Calculated properties

With G0W0 with spin-orbit coupling, we obtain for Cd₂AuGaSe₄ [No. 121] a calculated band gap Eg of 0.72 eV.